r²SCANh predicts that calcium pyroniobate (Cmcm, orthorhombic) has an ε∞ of 4.31, a lowest zone-centre optical mode frequency of -159 cm^-1 and a maximum zone-center phonon frequency with LO-TO splitting of 907 cm^-1.